First-principles data

orthorhombic Zr2N2Te (space group Immm, no. 71) by BLYP => calculated band gap 0.27 eV
monoclinic CaTa2O6 (space group C2/m, no. 12) by HSE06 => calculated smallest direct gap 5.821 eV
cubic LuMg2La (space group Fm-3m, no. 225) by HSE12 => density of states within about 0.2 eV of the Fermi level 0.724 states/eV per atom, mean Fermi velocity 5.198 10⁵ m/s
orthorhombic Sr2Au3Ag4 (space group Fmmm, no. 69) by r2SCAN => lattice constant a 5.558 Å, lattice constant b 9.718 Å, lattice constant c 14.47 Å, density 10.18 g/cm³, mean distance to the nearest neighbour 2.881 Å, shortest distance from Sr to its first shell of neighbours 3.271 Å